Compound; Method; Remark; Result
single Cu atom adsorbed on clean WC(0001) with W as the outermost layer; r2SCAN+rVV10; -; "distance to the nearest W atom (at its lowest site) 2.55 Å; height above the clean surface's outermost atom (at its lowest site) 1.90 Å; Bader charge (at its lowest site) -0.23 e; magnitude of its Hirshfeld spin moment (at its lowest site) 0.00 μB"
isolated Cu adatom on W(110) whose top layer contains Sb at a fraction of 1/4; r2SCAN+rVV10; the added element's arrangement is assumed; "distance to the nearest W atom (at the easiest hop's saddle) 2.42 Å; height above the clean surface's outermost atom (at the easiest hop's saddle) 1.36 Å; Bader charge (at the easiest hop's saddle) -0.08 e; magnitude of its Hirshfeld spin moment (at the easiest hop's saddle) 0.00 μB"
a single Rh adatom on bare tetragonal W2N(001), of the β-Mo2N type; rev-vdW-DF2; the surface is metastable, as it has a lower form; "distance to the nearest W atom (at its lowest site) 2.63 Å; height above the clean surface's outermost atom (at its lowest site) 1.43 Å; Bader charge (at its lowest site) -0.59 e; magnitude of its Hirshfeld spin moment (at its lowest site) 0.00 μB"